Calculated properties

Calculations on the reaction O-H* + Hf(NMe2)4 → O-Hf(NMe2)3* + HNMe2 (Hf(NMe2)4 = tetrakis(dimethylamido)hafnium) at a full inhibitor layer of pyrrole (bound by pyrrole + OH* → C4H4N* + H2O; 3.3 per nm²), less one molecule per cell, on non-crystalline HfO₂ with 6.7 surface OH groups per square nanometer (surface cell area 1.19 nm², p = 10 Pa) with transition-state theory on HSE06-D3(BJ)//r2SCAN+rVV10 (remark: not checked against measurements; one patch of a glass that a learned potential made; the top may be a constrained point on the way into the layer; with estimated vibrations) yield an Arrhenius activation energy for reaction from the adsorbed state (250 °C) of 0.34 eV, a log10 of the first-order rate constant for reaction of the adsorbed species, in s⁻¹, at 250 °C of 5.6, a base-10 logarithm of the reverse rate coefficient in s⁻¹ at 250 °C of 1.6 and a log10 of the reaction probability at 250 °C of -1.1.
Calculations on the reaction [C8H17O3P]H* + HfCp(NMe2)3 → [C8H17O3P]Hf(C5H5)(NMe2)2* + HNMe2 (HfCp(NMe2)3 = (cyclopentadienyl)tris(dimethylamido)hafnium) at a full inhibitor layer of octylphosphonic acid (bound by OctPO3H2 → PC8H18O3* + ½ H2; 5.7 per nm²), less one molecule per cell, on bare (0001) face of ruthenium (surface cell area 1.57 nm², p = 10 Pa) with transition-state theory on rev-vdW-DF2//r2SCAN+rVV10 (remark: not checked against measurements; from a constrained structure, not a true saddle; the reference layer relaxed to a lower form; with estimated vibrations) yield an Arrhenius activation energy for reaction from the adsorbed state (250 °C) of 7.19 eV, a log10 of the first-order rate constant for reaction of the adsorbed species, in s⁻¹, at 250 °C of -60.9 and a log10 of the reaction probability at 250 °C of -74.8.
Calculations on the reaction C5H14NSi* + H2O → SiMe3(NMe2) + OH* at a full inhibitor layer of (dimethylamino)trimethylsilane (bound by SiMe3(NMe2) → SiC5H14N* + ½ H2; 2.0 per nm²) on bare (0001) face of cobalt (surface cell area 1.47 nm², p = 10 Pa) with transition-state theory on rev-vdW-DF2//r2SCAN+rVV10 (remark: r2SCAN+rVV10 missed its lab check on layers' densities and losses) yield an Arrhenius activation energy for reaction from the adsorbed state (250 °C) of 0.64 eV, a log10 of the first-order rate constant for reaction of the adsorbed species, in s⁻¹, at 250 °C of 5.7, a base-10 logarithm of the reverse rate coefficient in s⁻¹ at 250 °C of 2.8, an Arrhenius activation energy for desorption of the gaseous product at 250 °C of 0.64 eV, a log10 of the desorption rate constant of the gaseous product in s⁻¹ at 250 °C of 11.2 and a log10 of the reaction probability at 250 °C of -6.1.
With transition-state theory on r2SCAN+rVV10, we obtain for the reaction [C2H4S2]H* + HfCl4 → [C2H4S2]HfCl3* + HCl at a full inhibitor layer of 1,2-ethanedithiol (bound by ethanedithiol → C2H5S2* + ½ H2; 6.1 per nm²), less one molecule per cell, on bare (111) face of copper (surface cell area 1.48 nm², p = 10 Pa) (remark: not checked against measurements; from a constrained structure, not a true saddle; the products lie above the transition state; the reference layer relaxed to a lower form; with estimated vibrations) an Arrhenius activation energy for reaction from the adsorbed state (250 °C) of 0.93 eV, a log10 of the first-order pre-exponential factor for reaction of the adsorbed species in s⁻¹ at 250 °C of 13.1, a log10 of the first-order rate constant for reaction of the adsorbed species, in s⁻¹, at 250 °C of 4.2 and a log10 of the reaction probability at 250 °C of -4.1.
Calculations on the reaction O-H* + TiI4 → O-TiI3* + HI at a full inhibitor layer of (dimethylamino)trimethylsilane (bound by SiMe3(NMe2) + H* → SiC3H9* + C2H7N; 2.8 per nm²), less one molecule per cell, on non-crystalline SiO₂ with 4.1 surface OH groups per square nanometer (surface cell area 1.45 nm², p = 10 Pa) with transition-state theory on ωB97M-V//r2SCAN+rVV10 (remark: not checked against measurements; one patch of a glass that a learned potential made; the slab has a lower form; with estimated vibrations) yield an Arrhenius activation energy for reaction from the adsorbed state (400 °C) of 0.72 eV, a log10 of the first-order rate constant for reaction of the adsorbed species, in s⁻¹, at 400 °C of 7.5, a base-10 logarithm of the reverse rate coefficient in s⁻¹ at 400 °C of 8.3 and a log10 of the reaction probability at 400 °C of -6.0.
With transition-state theory on optB88-vdW//r2SCAN+rVV10, we obtain for the reaction O-H* + HfCl4 → O-HfCl3* + HCl at a full inhibitor layer of butanethiol (bound by BuSH + OH* → C4H9S* + H2O; 3.8 per nm²), less one molecule per cell, on disordered RuO₂ on Ru(0001) with an OH density of 3.8 nm⁻² (ruthenium native-oxide model) (surface cell area 1.57 nm², p = 10 Pa) (remark: not checked against measurements; its electronic state is in doubt; one patch of a glass that a learned potential made; the reference layer relaxed to a lower form; with estimated vibrations) an Arrhenius activation energy for reaction from the adsorbed state (250 °C) of 0.97 eV, a log10 of the first-order rate constant for reaction of the adsorbed species, in s⁻¹, at 250 °C of 3.7, a base-10 logarithm of the reverse rate coefficient in s⁻¹ at 250 °C of 10.3 and a log10 of the reaction probability at 250 °C of -0.7.
With transition-state theory on r2SCAN+rVV10, we obtain for the reaction Ru(C5H5)(CO)2* + H2 → RuH(C5H5)(CO)2* + H* (with that H on an atom that held the fragment) on amorphous TiO₂ with 4.1 OH per nm² after RuCpEt(CO)2 chemisorption by O-H* + RuCpEt(CO)2 → O-Ru(C₅H₅)(CO)₂* + C₂H₆ (surface cell area 1.46 nm², p = 10 Pa) (remark: not checked against measurements; one patch of a glass that a learned potential made) an Arrhenius activation energy for reaction from the adsorbed state (250 °C) of 1.30 eV, a log10 of the first-order pre-exponential factor for reaction of the adsorbed species in s⁻¹ at 250 °C of 11.7, a log10 of the first-order rate constant for reaction of the adsorbed species, in s⁻¹, at 250 °C of -0.8 and a lg(rf / s⁻¹) per site, reverse reaction excluded, T = 250 °C of -8.8.
Calculations on the reaction Ru(cymene)(chd·H)* + H2 → RuH(cymene)(chd·H)* + H* (with that H on an atom that held the fragment) on hydroxylated monoclinic ZrO2(-111), with 4.5 bridging OH per nm², carrying the product of O-H* + Ru(cymene)(chd) → O-Ru(cymene)(chd·H)* (surface cell area 1.33 nm², p = 10 Pa) with transition-state theory on HSE06-D3(BJ)//r2SCAN+rVV10 (remark: not checked against measurements; a lower path may exist; with estimated vibrations) yield an Arrhenius activation energy for reaction from the adsorbed state (250 °C) of 0.71 eV, a log10 of the first-order rate constant for reaction of the adsorbed species, in s⁻¹, at 250 °C of 5.8, a base-10 logarithm of the reverse rate coefficient in s⁻¹ at 250 °C of 5.5 and a lg(rf / s⁻¹) per site, reverse reaction excluded, T = 250 °C of -2.8.
Calculations on the reaction Hf(NMe2)4 → C8H23HfN4* + H* (by C-H scission; Hf(NMe2)4 = tetrakis(dimethylamido)hafnium) at a full inhibitor layer of butanethiol (bound by BuSH → C4H9S* + H*; 3.6 per nm²), less one molecule per cell, on clean CoSi₂(111) terminated by a Si-Co-Si trilayer (surface cell area 1.10 nm², p = 10 Pa) with transition-state theory on r2SCAN+rVV10 (remark: not checked against measurements; with estimated vibrations) yield an Arrhenius activation energy for reaction from the adsorbed state (250 °C) of 1.10 eV, a log10 of the first-order pre-exponential factor for reaction of the adsorbed species in s⁻¹ at 250 °C of 6.5, a log10 of the first-order rate constant for reaction of the adsorbed species, in s⁻¹, at 250 °C of -4.1 and a log10 of the reaction probability at 250 °C of -14.0.
With transition-state theory on optB88-vdW//r2SCAN+rVV10, we obtain for the reaction [C4H9S]* + W(CO)6 → [C4H9S]W(CO)5* + CO at a full inhibitor layer of butanethiol (bound by BuSH → C4H9S* + ½ H2; 6.1 per nm²), less one molecule per cell, on bare (110) face of tungsten (surface cell area 1.48 nm², p = 10 Pa) (remark: not checked against measurements; from a constrained structure, not a true saddle; the reference layer relaxed to a lower form; the top may be a constrained point on the way into the layer; with estimated vibrations) an Arrhenius activation energy for reaction from the adsorbed state (250 °C) of 1.92 eV, a log10 of the first-order rate constant for reaction of the adsorbed species, in s⁻¹, at 250 °C of -9.4 and a log10 of the reaction probability at 250 °C of -20.0.
Calculations on the reaction N-H* + HfCp(NMe2)3 → N-Hf(C5H5)(NMe2)2* + HNMe2 (HfCp(NMe2)3 = (cyclopentadienyl)tris(dimethylamido)hafnium) on β-Si₃N₄(0001) slab with coverages of 6.0 nm⁻² for Si-H and 6.0 nm⁻² for NH (surface cell area 1.50 nm², p = 10 Pa) with transition-state theory on HSE06-D3(BJ)//r2SCAN+rVV10 (remark: r2SCAN+rVV10 missed its lab check on sticking probabilities) yield an Arrhenius activation energy for reaction from the adsorbed state (250 °C) of 1.57 eV, a log10 of the first-order rate constant for reaction of the adsorbed species, in s⁻¹, at 250 °C of -5.8, a base-10 logarithm of the reverse rate coefficient in s⁻¹ at 250 °C of 9.2 and a log10 of the reaction probability at 250 °C of -16.7.
Calculations on the reaction Ru(tmm)(CO)3 → Ru(tmm)(CO)2* + CO* (Ru(tmm)(CO)3 = tricarbonyl(trimethylenemethane)ruthenium) at a full inhibitor layer of butanoic acid (bound by nPrCOOH → C4H7O2* + ½ H2; 5.6 per nm²) on bare TiN(100) (1.78 nm² cell, gas at 10 Pa) with transition-state theory on optB88-vdW//r2SCAN+rVV10 (remark: not checked against measurements; from a constrained structure, not a true saddle; its electronic state is in doubt; with estimated vibrations) yield an Arrhenius activation energy for reaction from the adsorbed state (250 °C) of 4.78 eV and a log10 of the first-order rate constant for reaction of the adsorbed species, in s⁻¹, at 250 °C of -34.8.
Calculations on the reaction [C6H5N]H* + Ta(NtBu)(NMe2)3 → [C6H5N]Ta(NtBu)(NMe2)2* + HNMe2 (Ta(NtBu)(NMe2)3 = (tert-butylimido)tris(dimethylamido)tantalum) at a full inhibitor layer of aniline (bound by aniline → C6H6N* + ½ H2; 2.6 per nm²) on bare (110) face of molybdenum (surface cell area 1.54 nm², p = 10 Pa) with transition-state theory on optB88-vdW//r2SCAN+rVV10 (remark: not checked against measurements; with estimated vibrations) yield an Arrhenius activation energy for reaction from the adsorbed state (250 °C) of 1.42 eV, a log10 of the first-order rate constant for reaction of the adsorbed species, in s⁻¹, at 250 °C of -4.0, a base-10 logarithm of the reverse rate coefficient in s⁻¹ at 250 °C of 4.6 and a log10 of the reaction probability at 250 °C of -14.0.
Calculations on the reaction O-H* + HfCl4 → O-HfCl3* + HCl at a full inhibitor layer of (dimethylamino)trimethylsilane (bound by SiMe3(NMe2) + H* → SiC3H9* + C2H7N; 2.8 per nm²), less one molecule per cell, on wurtzite-structure (B4) CoO(0001) with 5.7 bridging OH per nm², standing in for the native oxide of cobalt (surface cell area 1.40 nm², p = 10 Pa) with transition-state theory on HSE06-D3(BJ)//r2SCAN+rVV10 (remark: not checked against measurements; from a constrained structure, not a true saddle; the products lie above the transition state; with estimated vibrations) yield an Arrhenius activation energy for reaction from the adsorbed state (250 °C) of 1.00 eV, a log10 of the first-order rate constant for reaction of the adsorbed species, in s⁻¹, at 250 °C of 3.5 and a log10 of the reaction probability at 250 °C of 0.0.
With transition-state theory on r2SCAN+rVV10, we obtain for the reaction Ru(dmpd)* + H2 → RuH(dmpd)* + H* (with that H on an atom that held the fragment) on amorphous MoO3 with 4.1 OH per nm² (a model of molybdenum's native oxide), carrying the product of O-H* + Ru(dmpd)2 → O-Ru(dmpd)* + Hdmpd (surface cell area 1.46 nm², p = 10 Pa) (remark: not checked against measurements; from a constrained structure, not a true saddle; one patch of a glass that a learned potential made; the precursor's own reaction is doubtful; with estimated vibrations) an Arrhenius activation energy for reaction from the adsorbed state (250 °C) of 1.06 eV, a log10 of the first-order pre-exponential factor for reaction of the adsorbed species in s⁻¹ at 250 °C of 11.8, a log10 of the first-order rate constant for reaction of the adsorbed species, in s⁻¹, at 250 °C of 1.6, a base-10 logarithm of the reverse rate coefficient in s⁻¹ at 250 °C of 1.1 and a lg(rf / s⁻¹) per site, reverse reaction excluded, T = 250 °C of -6.2.
With transition-state theory on optB88-vdW//r2SCAN+rVV10, we obtain for the reaction O-H* + HfCp(NMe2)3 → O-Hf(C5H5)(NMe2)2* + HNMe2 (HfCp(NMe2)3 = (cyclopentadienyl)tris(dimethylamido)hafnium) on hydroxylated wurtzite ZnO(0001) (5.6 bridging OH/nm²) (surface cell area 1.08 nm², p = 10 Pa) (remark: r2SCAN+rVV10 missed its lab check on sticking probabilities; a lower path may exist; a lower, reacted state exists; includes a rearrangement of the surface; other bonds change too; the adsorbed molecule has a nearly broken bond; the polar slab has an unscreened field) an Arrhenius activation energy for reaction from the adsorbed state (250 °C) of 0.05 eV and a log10 of the first-order rate constant for reaction of the adsorbed species, in s⁻¹, at 250 °C of 12.0.
Calculations on the reaction Ru(EtCp)(NC4H4) → Ru(EtCp)* + NC4H4* (Ru(EtCp)(NC4H4) = (ethylcyclopentadienyl)(pyrrolyl)ruthenium) on clean c-TaN(100), distorted (surface cell area 1.54 nm², p = 10 Pa) with transition-state theory on optB88-vdW//r2SCAN+rVV10 (remark: r2SCAN+rVV10 missed its lab check on sticking probabilities; a higher saddle may lie on the way; a structure isn't fully relaxed; its electronic state is in doubt; the adsorbed molecule has a nearly broken bond; the ideal slab's distortion is peculiar to this cell) yield an Arrhenius activation energy for reaction from the adsorbed state (250 °C) of 0.38 eV, a log10 of the first-order rate constant for reaction of the adsorbed species, in s⁻¹, at 250 °C of 9.2 and a lg(rf / s⁻¹) per site, reverse reaction excluded, T = 250 °C of 4.2.
Calculations on the reaction MoO2(acac)2 → MoC10H14O5* + O* (MoO2(acac)2 = bis(acetylacetonato)dioxomolybdenum) on Si(100)-(2×1), with one H on each dimer atom (2.36 nm² cell, gas at 10 Pa) with transition-state theory on optB88-vdW//r2SCAN+rVV10 (remark: r2SCAN+rVV10 missed its lab check on sticking probabilities) yield an Arrhenius activation energy for reaction from the adsorbed state (250 °C) of 0.58 eV, a log10 of the first-order rate constant for reaction of the adsorbed species, in s⁻¹, at 250 °C of 5.9 and a lg(rf / s⁻¹) per site, reverse reaction excluded, T = 250 °C of 0.9.
Calculations on the reaction O-H* + Ru(EtCp)2 → O-Ru(EtCp)* + EtCpH (Ru(EtCp)2 = bis(ethylcyclopentadienyl)ruthenium) on GaN(0001) with 0.75 ML OH + 0.25 ML H₂O on the surface Ga atoms (surface cell area 1.05 nm², p = 10 Pa) with transition-state theory on r2SCAN+rVV10 (remark: this method missed its lab check on sticking probabilities; a lower path may exist; the polar slab has an unscreened field; the slab has a lower form) yield an Arrhenius activation energy for reaction from the adsorbed state (250 °C) of 2.42 eV, a log10 of the first-order pre-exponential factor for reaction of the adsorbed species in s⁻¹ at 250 °C of 12.3, a log10 of the first-order rate constant for reaction of the adsorbed species, in s⁻¹, at 250 °C of -11.1, a base-10 logarithm of the reverse rate coefficient in s⁻¹ at 250 °C of 4.9 and a log10 of the reaction probability at 250 °C of -21.7.
Calculations on the reaction Ru(EtCp)2 → C14H17Ru* + H* (by C-H scission; Ru(EtCp)2 = bis(ethylcyclopentadienyl)ruthenium) at a full inhibitor layer of (dimethylamino)trimethylsilane (bound by SiMe3(NMe2) → SiC5H14N* + ½ H2; 1.9 per nm²) on bare (111) face of iridium (surface cell area 1.59 nm², p = 10 Pa) with transition-state theory on rev-vdW-DF2//r2SCAN+rVV10 (remark: not checked against measurements; with estimated vibrations) yield an Arrhenius activation energy for reaction from the adsorbed state (250 °C) of 1.33 eV, a log10 of the first-order rate constant for reaction of the adsorbed species, in s⁻¹, at 250 °C of -0.8, a base-10 logarithm of the reverse rate coefficient in s⁻¹ at 250 °C of 6.9 and a log10 of the reaction probability at 250 °C of -12.8.
Calculations on the reaction O-H* + Ru(EtCp)2 → O-Ru(EtCp)* + EtCpH (Ru(EtCp)2 = bis(ethylcyclopentadienyl)ruthenium) on hexagonal La₂O₃(0001) surface with a hydroxyl density of 10.0 OH/nm² (surface cell area 1.20 nm², p = 10 Pa) with transition-state theory on HSE06-D3(BJ)//r2SCAN+rVV10 (remark: r2SCAN+rVV10 missed its lab check on sticking probabilities; the slab has a lower form; the surface has many forms, and lower ones may exist) yield an Arrhenius activation energy for reaction from the adsorbed state (250 °C) of 2.44 eV, a log10 of the first-order rate constant for reaction of the adsorbed species, in s⁻¹, at 250 °C of -11.2, a base-10 logarithm of the reverse rate coefficient in s⁻¹ at 250 °C of 10.4 and a log10 of the reaction probability at 250 °C of -18.0.